binary-encounter-Bethe (BEB) theory on G0W0 levels//ωB97X-D3(BJ) run on gaseous PbF2, name: lead difluoride (remark: not checked against measurements; too low, as an outer core shell is left out) finished: total electron-impact ionization cross section at 12 eV = 0.0177 Å², total electron-impact ionization cross section at 15 eV = 0.510 Å², total electron-impact ionization cross section at 20 eV = 1.78 Å², total electron-impact ionization cross section at 30 eV = 3.69 Å², total electron-impact ionization cross section at 50 eV = 5.45 Å², total electron-impact ionization cross section at 70 eV = 6.05 Å²
binary-encounter-Bethe (BEB) theory on G0W0 levels//ωB97X-D3(BJ) run on gaseous C2H5Br, name: bromoethane (remark: not checked against measurements) finished: total electron-impact ionization cross section at 12 eV = 0.498 Å², total electron-impact ionization cross section at 15 eV = 1.72 Å², total electron-impact ionization cross section at 20 eV = 4.15 Å², total electron-impact ionization cross section at 30 eV = 7.49 Å², total electron-impact ionization cross section at 50 eV = 9.97 Å², total electron-impact ionization cross section at 70 eV = 10.3 Å²
binary-encounter-Bethe (BEB) theory on G0W0 levels//ωB97X-D3(BJ) run on gaseous SiH2ClI, name: chloroiodosilane (remark: not checked against measurements) finished: total electron-impact ionization cross section at 12 eV = 0.687 Å², total electron-impact ionization cross section at 15 eV = 2.64 Å², total electron-impact ionization cross section at 20 eV = 5.94 Å², total electron-impact ionization cross section at 30 eV = 10.0 Å², total electron-impact ionization cross section at 50 eV = 12.5 Å², total electron-impact ionization cross section at 70 eV = 12.6 Å²
binary-encounter-Bethe (BEB) theory on G0W0 levels//ωB97X-D3(BJ) run on gaseous SnMe4, name: tetramethyltin (remark: not checked against measurements) finished: total electron-impact ionization cross section at 12 eV = 0.858 Å², total electron-impact ionization cross section at 15 eV = 2.68 Å², total electron-impact ionization cross section at 20 eV = 7.06 Å², total electron-impact ionization cross section at 30 eV = 12.9 Å², total electron-impact ionization cross section at 50 eV = 17.0 Å², total electron-impact ionization cross section at 70 eV = 17.5 Å²
binary-encounter-Bethe (BEB) theory on G0W0 levels//ωB97X-D3(BJ) run on gaseous BCl2(NHMe), name: dichloro(methylamino)borane (remark: not checked against measurements) finished: total electron-impact ionization cross section at 12 eV = 0.234 Å², total electron-impact ionization cross section at 15 eV = 1.68 Å², total electron-impact ionization cross section at 20 eV = 4.84 Å², total electron-impact ionization cross section at 30 eV = 9.38 Å², total electron-impact ionization cross section at 50 eV = 13.1 Å², total electron-impact ionization cross section at 70 eV = 13.8 Å²
binary-encounter-Bethe (BEB) theory on G0W0 levels//ωB97X-D3(BJ) run on gaseous NbO(OH)(OiPr)2, name: hydroxodiisopropoxooxoniobium (remark: not checked against measurements) finished: total electron-impact ionization cross section at 12 eV = 0.487 Å², total electron-impact ionization cross section at 15 eV = 3.03 Å², total electron-impact ionization cross section at 20 eV = 9.24 Å², total electron-impact ionization cross section at 30 eV = 18.5 Å², total electron-impact ionization cross section at 50 eV = 26.6 Å², total electron-impact ionization cross section at 70 eV = 28.7 Å²
binary-encounter-Bethe (BEB) theory on G0W0 levels//ωB97X-D3(BJ) run on gaseous SnCl4(PMe3), name: tetrachloro(trimethylphosphine)tin (remark: not checked against measurements) finished: total electron-impact ionization cross section at 12 eV = 0.880 Å², total electron-impact ionization cross section at 15 eV = 4.73 Å², total electron-impact ionization cross section at 20 eV = 12.1 Å², total electron-impact ionization cross section at 30 eV = 22.2 Å², total electron-impact ionization cross section at 50 eV = 29.6 Å², total electron-impact ionization cross section at 70 eV = 30.6 Å²
binary-encounter-Bethe (BEB) theory on Hartree-Fock orbitals with an ωB97M-V threshold run on gaseous MnH(CO)5, name: pentacarbonylhydridomanganese (remark: not checked against measurements; its ionization threshold is unsure) finished: total electron-impact ionization cross section at 12 eV = 0.794 Å², total electron-impact ionization cross section at 15 eV = 1.66 Å²
binary-encounter-Bethe (BEB) theory on G0W0 levels//ωB97X-D3(BJ) run on gaseous CH2(SiH3)2, name: 1,3-disilapropane (remark: not checked against measurements) finished: total electron-impact ionization cross section at 12 eV = 0.0880 Å², total electron-impact ionization cross section at 15 eV = 1.69 Å², total electron-impact ionization cross section at 20 eV = 4.83 Å², total electron-impact ionization cross section at 30 eV = 9.02 Å², total electron-impact ionization cross section at 50 eV = 11.7 Å², total electron-impact ionization cross section at 70 eV = 11.9 Å²
binary-encounter-Bethe (BEB) theory on G0W0 levels//ωB97X-D3(BJ) run on gaseous EtCHO, name: propanal (remark: not checked against measurements) finished: total electron-impact ionization cross section at 12 eV = 0.148 Å², total electron-impact ionization cross section at 15 eV = 0.757 Å², total electron-impact ionization cross section at 20 eV = 2.66 Å², total electron-impact ionization cross section at 30 eV = 5.81 Å², total electron-impact ionization cross section at 50 eV = 8.62 Å², total electron-impact ionization cross section at 70 eV = 9.36 Å²
binary-encounter-Bethe (BEB) theory on G0W0 levels//ωB97X-D3(BJ) run on gaseous Zn(CF3)2, name: bis(trifluoromethyl)zinc (remark: not checked against measurements) finished: total electron-impact ionization cross section at 12 eV = 0.0287 Å², total electron-impact ionization cross section at 15 eV = 0.299 Å², total electron-impact ionization cross section at 20 eV = 1.72 Å², total electron-impact ionization cross section at 30 eV = 5.49 Å², total electron-impact ionization cross section at 50 eV = 9.78 Å², total electron-impact ionization cross section at 70 eV = 11.7 Å²
binary-encounter-Bethe (BEB) theory on G0W0 levels//ωB97X-D3(BJ) run on gaseous SF3Br, name: bromotrifluorosulfur (remark: not checked against measurements) finished: total electron-impact ionization cross section at 12 eV = 0.0212 Å², total electron-impact ionization cross section at 15 eV = 0.725 Å², total electron-impact ionization cross section at 20 eV = 2.47 Å², total electron-impact ionization cross section at 30 eV = 5.60 Å², total electron-impact ionization cross section at 50 eV = 8.71 Å², total electron-impact ionization cross section at 70 eV = 9.79 Å²
binary-encounter-Bethe (BEB) theory on G0W0 levels//ωB97X-D3(BJ) run on gaseous disilazane (remark: not checked against measurements) finished: total electron-impact ionization cross section at 12 eV = 0.236 Å², total electron-impact ionization cross section at 15 eV = 1.58 Å², total electron-impact ionization cross section at 20 eV = 4.41 Å², total electron-impact ionization cross section at 30 eV = 8.25 Å², total electron-impact ionization cross section at 50 eV = 10.9 Å², total electron-impact ionization cross section at 70 eV = 11.1 Å²
binary-encounter-Bethe (BEB) theory on Hartree-Fock orbitals with an ωB97M-V threshold run on gaseous CuHCl, name: chlorohydridocopper (remark: not checked against measurements) finished: total electron-impact ionization cross section at 12 eV = 0.276 Å²
binary-encounter-Bethe (BEB) theory on G0W0 levels//ωB97X-D3(BJ) run on gaseous SnCl3(OCH2CF3), name: trichloro(2,2,2-trifluoroethoxo)tin (remark: not checked against measurements) finished: total electron-impact ionization cross section at 12 eV = 0.0109 Å², total electron-impact ionization cross section at 15 eV = 1.69 Å², total electron-impact ionization cross section at 20 eV = 5.98 Å², total electron-impact ionization cross section at 30 eV = 12.9 Å², total electron-impact ionization cross section at 50 eV = 19.2 Å², total electron-impact ionization cross section at 70 eV = 21.0 Å²
binary-encounter-Bethe (BEB) theory on G0W0 levels//ωB97X-D3(BJ) run on gaseous NbCl4(OtBu), name: (tert-butoxo)tetrachloroniobium (remark: not checked against measurements) finished: total electron-impact ionization cross section at 12 eV = 0.618 Å², total electron-impact ionization cross section at 15 eV = 4.05 Å², total electron-impact ionization cross section at 20 eV = 11.4 Å², total electron-impact ionization cross section at 30 eV = 21.4 Å², total electron-impact ionization cross section at 50 eV = 29.4 Å², total electron-impact ionization cross section at 70 eV = 31.0 Å²
binary-encounter-Bethe (BEB) theory on G0W0 levels//ωB97X-D3(BJ) run on gaseous NH2F, name: fluoroamine (remark: not checked against measurements) finished: total electron-impact ionization cross section at 12 eV = 0.0249 Å², total electron-impact ionization cross section at 15 eV = 0.222 Å², total electron-impact ionization cross section at 20 eV = 0.789 Å², total electron-impact ionization cross section at 30 eV = 1.98 Å², total electron-impact ionization cross section at 50 eV = 3.24 Å², total electron-impact ionization cross section at 70 eV = 3.72 Å²
binary-encounter-Bethe (BEB) theory on G0W0 levels//ωB97X-D3(BJ) run on gaseous SnH2Cl2, name: dichlorodihydridotin (remark: not checked against measurements) finished: total electron-impact ionization cross section at 12 eV = 0.0584 Å², total electron-impact ionization cross section at 15 eV = 1.69 Å², total electron-impact ionization cross section at 20 eV = 4.71 Å², total electron-impact ionization cross section at 30 eV = 8.55 Å², total electron-impact ionization cross section at 50 eV = 11.2 Å², total electron-impact ionization cross section at 70 eV = 11.4 Å²
binary-encounter-Bethe (BEB) theory on G0W0 levels//ωB97X-D3(BJ) run on gaseous SiH3(OEt), name: ethoxysilane (remark: not checked against measurements) finished: total electron-impact ionization cross section at 12 eV = 0.118 Å², total electron-impact ionization cross section at 15 eV = 1.14 Å², total electron-impact ionization cross section at 20 eV = 3.76 Å², total electron-impact ionization cross section at 30 eV = 7.73 Å², total electron-impact ionization cross section at 50 eV = 10.9 Å², total electron-impact ionization cross section at 70 eV = 11.6 Å²
binary-encounter-Bethe (BEB) theory on G0W0 levels//ωB97X-D3(BJ) run on gaseous ZnEtCl, name: chloro(ethyl)zinc (remark: not checked against measurements) finished: total electron-impact ionization cross section at 12 eV = 0.344 Å², total electron-impact ionization cross section at 15 eV = 1.74 Å², total electron-impact ionization cross section at 20 eV = 4.46 Å², total electron-impact ionization cross section at 30 eV = 8.38 Å², total electron-impact ionization cross section at 50 eV = 11.6 Å², total electron-impact ionization cross section at 70 eV = 12.3 Å²